DFT results

When an O vacancy with added H near the interface of amorphous HfO2 on amorphous In3GaZn2O8 (1.2 Å into the amorphous In3GaZn2O8 from interface 1) is calculated with HISS (remark: one site in one model; the passivant doesn't stay bonded at the defect; a nearby site is lower; a lower state of another sort isn't counted; includes a wider rearrangement of the stack; its depth differs with its charge; the same calculation in HSE06 missed its lab check), the (+3/+2) charge transition level above the a-In3GaZn2O8 VBM is 1.53 eV.

When O vacancy in the vicinity of the a-In3GaZn2O8/a-Al2O3 interface (z = 5.2 Å into a-Al2O3 (z = 0 at interface 2), bonding neighbors: 3 Al) is calculated with r²SCAN (remark: one site in one model; one charge is only metastable; the defect moves or rebonds away from this site; a lower structure may be missing; the same calculation in HSE06 missed its lab check), the (+2/+1) charge transition level above the a-In3GaZn2O8 VBM is 4.41 eV and the (+2/0) charge transition level above the a-In3GaZn2O8 VBM is 3.25 eV.